r²SCAN gives monoclinic LaGaAl in C2/m, No. 12 a La 5d electron count per atom (filled states) of 2.2, a lanthanum 5d band centre (filled states only, Fermi level at zero) of -2.01 eV, a La 4f electron count per atom (filled states) of 0.1, a lanthanum 4f band centre (filled states only, Fermi level at zero) of -1.44 eV, a Ga 4s electron count per atom (filled states) of 1.1 and a gallium 4s band centre (filled states only, Fermi level at zero) of -6.43 eV.